Simulation summary

2H-NbS2 (space group P63/mmc), Pd substituting for Nb, 1 in 8 / vdW-DF-cx / density of electronic states g(E) within roughly 0.4 eV on either side of the Fermi level 0.518 states/eV per atom
Al₃Ga₂Zr (space group #15), (001) surface, d_slab = 3.9 Å / DFT-r2SCAN / theoretical energy band gap 0.00 eV
CaK₈Se₉ (space group #8), far configuration / DFT-r2SCAN / unit-cell edge length a 15.16 Å / unit cell dimension b 15.16 Å / unit-cell edge length c 10.68 Å / shortest Ca···Ca pair distance d_min 6.191 Å
AuRh₄Ti₃ (space group #166), neutral Au_Rh (11-fold site), supercell size: 32 atoms / r2SCAN+SOC / density of electronic states g(E) within roughly 0.4 eV on either side of the Fermi level 0.734 states/eV per atom